Computed values

Formula	Space group	Theory	X-ray linear dichroism (XLD) at the oxygen K edge [Mb]	Redshift of the first oxygen K-edge peak from the conduction band onset by the Bethe-Salpeter equation [eV]
Ba3O5Si	I4/mcm	BSE on r²SCAN	0.51	0.2
stetindite (CeO4Si)	-	BSE on r²SCAN	0.57	1.2